Compound, Symmetry, System, Functional, Remark, Result, measured
GaAl4P2As3, R3m, +1.8% shear strain between [11-20] and [0001], PBEsol, -, hole mass (harmonic mean over directions) 0.230 m_e; energy relative to the unstrained cell 0.829 meV/atom; shear stress 0.674 GPa, -
BeTe, F-43m, -, WC, -, hole mass (harmonic mean over directions) 0.277 m_e, -
monoclinic C2H6O6, #14, P = 3 GPa, r²SCAN+D3(BJ), doubtful, hole mass (harmonic mean over directions) 1.516 m_e, -
rhombohedral Lu2YAlO6 (lutetium yttrium aluminum oxide), #148, -, PBEsol, -, hole mass (harmonic mean over directions) 1.979 m_e, -
trigonal Ag3AlGa2S6 (silver aluminum gallium sulfide), #159, uniaxial [11-20] strain of +1.6%, PBEsol, doubtful, hole mass (harmonic mean over directions) 0.599 m_e, -
MgZn4S4Te, I-4m2, -, PBEsol, -, hole mass (harmonic mean over directions) 0.469 m_e, -
KAg2BiCl6, R-3, -, WC, doubtful, hole mass (harmonic mean over directions) 3.675 m_e, -
cubic CsBaH3 (cesium barium hydride), #221, -, PBEsol, -, hole mass (harmonic mean over directions) 0.668 m_e; shear modulus (Hill average) 9.88 GPa; Young's modulus (Hill average) 24.85 GPa; elastic constant C11 40.70 GPa; elastic constant C12 5.27 GPa, -
CSe2, P42/mnm, -, LDA, doubtful, hole mass (harmonic mean over directions) 1.058 m_e, -
alpha-Si3N4, -, -, GFN1-xTB (tight binding), doubtful, hole mass (harmonic mean over directions) 2.492 m_e, -
monoclinic Cd5MgS3Te3, #8, -, r2SCAN, -, hole mass (harmonic mean over directions) 0.363 m_e, -
rhombohedral Sr2PI, #166, -, r2SCAN, doubtful, hole mass (harmonic mean over directions) 0.854 m_e, -
trigonal Y2H2FBr3, #156, -, MVS, -, hole mass (harmonic mean over directions) 1.970 m_e, -
KRhSe2, R-3m, +1% uniaxial strain along [0001], PBEsol, -, "hole mass (harmonic mean over directions) 1.154 m_e; energy relative to the unstrained cell 0.310 meV/atom; uniaxial stress, positive in tension 0.518 GPa", -
trigonal CdGeAl2O5, #156, -, r²SCAN+rVV10, doubtful, hole mass (harmonic mean over directions) 1.763 m_e, -
hexagonal PbS (lead sulfide), #186, (0001) plane strained biaxially by -1%, r²SCAN+rVV10, -, "hole mass (harmonic mean over directions) 0.383 m_e; energy relative to the unstrained cell 1.004 meV/atom; mean in-plane stress, positive in tension -0.524 GPa", "unstrained PbS (halite, Fm-3m): hole mass = 0.1 m_e (density-of-states)"
Y3AlTe6, R-3, -, r2SCAN, -, hole mass (harmonic mean over directions) 0.285 m_e, -
tetragonal CaZrO3 (calcium zirconium oxide), #127, -, mBJ, doubtful, hole mass (harmonic mean over directions) 1.557 m_e, -
monoclinic ordered GaSe0.5S0.5, #10, uniaxial [010] strain of +0.5%, PBEsol, -, "hole mass (harmonic mean over directions) 0.555 m_e; energy relative to the unstrained cell 0.120 meV/atom; uniaxial stress, positive in tension 0.389 GPa", -
orthorhombic CuC2N3, #63, uniaxial [001] strain of +1%, rev-vdW-DF2, doubtful, hole mass (harmonic mean over directions) 1.125 m_e, -
orthorhombic GaO (gallium oxide), #44, -, r2SCAN, -, hole mass (harmonic mean over directions) 0.560 m_e; shear modulus (Hill average) 43.96 GPa; Young's modulus (Hill average) 109.8 GPa; Poisson's ratio (Hill average) 0.249; longitudinal speed of sound in a polycrystal 5.335 km/s, -
monoclinic Ga3Al3Sb2PAs3, #8, uniaxial [100] strain of +3%, PBEsol, -, "hole mass (harmonic mean over directions) 0.144 m_e; energy relative to the unstrained cell 6.641 meV/atom; uniaxial stress, positive in tension 2.990 GPa", -
monoclinic ordered AuGaS1.5Te0.5, #5, -, PBEsol, doubtful, hole mass (harmonic mean over directions) 0.540 m_e, -
C4H8N2O2Se, P-1, +3% uniaxial strain along [010], r²SCAN+rVV10, -, hole mass (harmonic mean over directions) 2.858 m_e, -
monoclinic Ga4Al2P3As3, #6, -, r2SCAN, -, hole mass (harmonic mean over directions) 0.213 m_e, -
Ca2PdH4, I4/mmm, -, r2SCAN, -, hole mass (harmonic mean over directions) 0.793 m_e; shear modulus (Hill average) 29.87 GPa; Young's modulus (Hill average) 74.83 GPa; elastic constant C11 104.7 GPa; elastic constant C12 17.03 GPa, -
trigonal In3Al3P2As4, #156, -, PBEsol, -, hole mass (harmonic mean over directions) 0.143 m_e; median energy of the optical transitions 3.899 eV, -
NaO2I, C2/c, -, v2-sregTM, -, hole mass (harmonic mean over directions) 3.108 m_e, -
tetragonal ordered In0.5Al0.5Se, #122, -, TASK, -, hole mass (harmonic mean over directions) 0.549 m_e, -
monoclinic Ba2GeF8, #12, -, r2SCAN, doubtful, hole mass (harmonic mean over directions) 2.846 m_e, -
monoclinic Sr2HfSe4 (strontium hafnium selenide), #11, at the lattice parameters of Ba2HfSe4, PBEsol, -, hole mass (harmonic mean over directions) 1.099 m_e, -
Ca2HgO3, P-3m1, -, LDA, doubtful, hole mass (harmonic mean over directions) 0.759 m_e, -